AgCl<sub>6</sub>Cs<sub>2</sub>Ir [Fm-3m] | MN15-L | mean electron mass 0.43 electron masses
C12H4P2Se2 [P-1] | r2SCAN+rVV10 (remark: doubtful) | mean electron mass 1.58 electron masses
ordered HfS<sub>0.5</sub>Se<sub>1.5</sub> [P3m1] | r2SCAN | mean electron mass 0.51 electron masses
ordered Sc<sub>0.5</sub>In<sub>0.5</sub>N [P3m1], uniaxial [0001] strain of -3.6% | PBEsol | mean electron mass 0.17 electron masses
Ba<sub>2</sub>OPSbZn<sub>2</sub> [Cm], fixed Ba<sub>2</sub>Zn<sub>2</sub>PAsO cell | HSE06 | mean electron mass 0.26 electron masses
BGeLiS<sub>4</sub> [I-4] | MS0 | mean electron mass 1.23 electron masses
Ga<sub>5</sub>In<sub>3</sub>S<sub>3</sub>Se<sub>5</sub> [P3m1], +0.75% (0001) biaxial strain | r2SCAN+D3(BJ) | mean electron mass 0.16 electron masses
Ge4SO7 [R3] | PBEsol | mean electron mass 0.32 electron masses
Cl<sub>4</sub>H<sub>2</sub>Si<sub>2</sub> [P2<sub>1</sub>/c] | r2SCAN+D3(BJ) (remark: doubtful) | mean electron mass 1.84 electron masses
B6NP5 [Pmm2], +3% biaxial strain in the (001) plane | TASK | mean electron mass 0.33 electron masses
AsCsNaRb [P6<sub>3</sub>mc] | HSE06 | mean electron mass 0.15 electron masses
GaInLi<sub>2</sub>Se<sub>2</sub>Te<sub>2</sub> [P1] | PBEsol | mean electron mass 0.14 electron masses
Cu<sub>2</sub>HfS<sub>4</sub>Zn [Pmn2<sub>1</sub>] | BLYP | mean electron mass 1.02 electron masses
1T-HfSe<sub>2</sub>, uniaxial [0001] strain of +3% | vdW-DF2 | mean electron mass 0.56 electron masses
MgPb<sub>3</sub>Se<sub>4</sub> [P-43m] | HSE06 (remark: doubtful) | mean electron mass 0.53 electron masses
ordered PbSe<sub>0.8</sub>Te<sub>0.2</sub> [Immm] | r2SCAN (remark: doubtful) | mean electron mass 0.16 electron masses
Cs<sub>2</sub>SiZn [Cmcm], -2% (001) biaxial strain | HSE06 | mean electron mass 0.48 electron masses
SiSe2 [P6322] | r2SCAN | mean electron mass 0.23 electron masses
epsilon-MoO<sub>3</sub>, under +1.5% shear between [100] and [010] | LDA (remark: doubtful) | mean electron mass 1.06 electron masses
AuGeInS<sub>2</sub>Se<sub>2</sub> [C2], uniaxial [100] strain of -0.8% | PBEsol | mean electron mass 0.10 electron masses
C<sub>6</sub>H<sub>5</sub>BrN<sub>2</sub> [P-1], under 2 GPa pressure | r2SCAN+D4 (remark: doubtful) | mean electron mass 2.08 electron masses
C<sub>9</sub>H<sub>3</sub>F<sub>2</sub>NO<sub>2</sub>S [C2/c] | r2SCAN+D4 | mean electron mass 5.94 electron masses
Rb4HClBr2 [P2/m] | HSE06 (remark: doubtful) | mean electron mass 1.30 electron masses
CdSiP2 [I-42d], -2.4% uniaxial strain along [110] | r2SCAN | mean electron mass 0.33 electron masses